1. Pb3Sn2CdTe6 (space group C2/m): LDA (VWN) (remark: doubtful: the gap is so narrow that the bands may be crossed or inverted) theoretical smallest direct gap 0.546 eV
2. Sc2ZnGeO6 (space group R-3): LAK theoretical smallest direct gap 4.890 eV